Computed values

Crystal  Symmetry  System  Theory  Conduction band minimum below the vacuum level [eV]
(0 1 0) Y2WO6 surface  P212121, No. 19  top layer Y, then O, from the bulk band edges  HSE06 hybrid DFT  2.98
(0 0 1) BaAg2CuV2O8 surface  P-1, No. 2  top layer half a plane of Cu, then O, O, Ag, O, V, O and Ba, from the bulk band edges  HSE06 hybrid DFT  3.57
C10H20CaN2O8S2  P-1  (112) surface, ending in O over H, from the bulk band edges  r2SCAN+rVV10  1.47
(0 1 1) MnGe2F6 surface  P21/c, No. 14  top layer half a plane of F, then Ge, half a plane of F and GeF, from the bulk band edges  HSE06 hybrid DFT  2.07
(0 1 0) Bi3NbO7 surface  C2221, No. 20  top layer O (out of 4 O), then 2 Bi, 3 O (out of 4 O) and 2 O, from the bulk band edges  HSE06 hybrid DFT  2.42
(1 0 0) InMoO4 surface  P21/c, No. 14  top layer O, then Mo, from the bulk band edges  HSE06 hybrid DFT  6.26
CrSb(PO4)2  P21/m  (10-1) surface, ending in O over 2 O, from the bulk band edges  HSE06 hybrid DFT  3.99
(0 0 1) Cd4Te2SeS surface  I-42m, No. 121  top layer half a plane of Cd, then 2 Te, from the bulk band edges  HSE06 hybrid DFT  4.20